DFT results

[HSE] CoGa2S4 [I-4], temperature: 300: 4ph share of the total scattering rate of heat-carrying phonons at room temperature (HSE06 phonon BTE) = 6.6 %, MFP below which phonons contribute 50% of κ_lat at room temperature (HSE06, BTE) = 156.7 nm
[HSE] BaFeTeO6 [C2], temperature: 300: 4ph share of the total scattering rate of heat-carrying phonons at room temperature (HSE06 phonon BTE) = 5.7 %, MFP below which phonons contribute 50% of κ_lat at room temperature (HSE06, BTE) = 21.2 nm
[HSE] HgGa4Sb4Te [R3m], temperature: 300: 4ph share of the total scattering rate of heat-carrying phonons at room temperature (HSE06 phonon BTE) = 21.6 %, MFP below which phonons contribute 50% of κ_lat at room temperature (HSE06, BTE) = 37.2 nm
[HSE] monoclinic TiV2O6 [Cm], temperature: 300: 4ph share of the total scattering rate of heat-carrying phonons at room temperature (HSE06 phonon BTE) = 7.0 %, MFP below which phonons contribute 50% of κ_lat at room temperature (HSE06, BTE) = 60.6 nm